Computed values

Task: estimate the DFT (PBEsol) result for Cs4AsI [R-3m] (remark: doubtful: it relaxed to a cell whose proportions differ from the given one's by over 8%).
Answer: mean density of states in a window of roughly ±0.4 eV centred on EF 0.624 states/eV per atom

Task: estimate the HSE06 hybrid DFT result for SrNiMnZn [R3m].
Answer: net magnetic moment μ 1.2 Bohr magnetons per atom

Q: What does DFT (PBEsol) give for BaCu2Al [R-3m] (remark: without LO-TO splitting)?
A: The maximum zone-center phonon frequency (no LO-TO splitting) is 321 cm⁻¹.

Task: estimate the PET-MAD-S 1.6 (machine-learned potential) result for ordered Cd₀.₅Hg₀.₅S₀.₅Te₀.₅ [Pmm2] (biaxially strained by +1.6% in the (001) plane, cell otherwise fixed).
Answer: E(ε) − E(0) 4.708 meV/atom and direction-averaged in-plane stress σip (positive for tension) 1.500 GPa